Simulation summary

When the N_O defect (site 4 of 5) in Zn3Mg2O5 (R3m, No. 160) (substituted fraction x = 1/15) is calculated with DFT (PBE) (remark: doubtful: the moment doesn't fit the electron count, so bands are partly filled on this k-mesh), the net spin moment of the cell is 0.750 μB and the largest spin moment on one atom is 0.295 μB.
We ran PBE+D3(BJ) on a 2D form of MoWS4 (C2/m, No. 12) (layer count 4) and found that its ionization energy is 5.22 eV.